Simulation summary

formula & symmetry & method & electronic density of states near the Fermi level (within about 0.4 eV) [states/eV per atom] \\
\hline
HfSnS2Te2 & P3m1 & HSE06+D3(BJ) & 0.188 \\